First-principles data

VTiO4 [Cmcm] / WC / magnetic moment: 0.1 μ_B/atom
spinel MnFe2O4 / DFT (r2SCAN) (remark: not the ground state) / magnetic moment: 2.0 μ_B/atom; vs expt.: saturation moment per atom 0.657 μB (spinel, 0 K)
tetragonal rutile VO2 / DFT (r2SCAN) / magnetic moment: 0.3 μ_B/atom
V3TiO8 [Immm], (0 1 0) face, 9.7 Å slab / hybrid DFT (HSE06) / magnetic moment: 0.2 μ_B/atom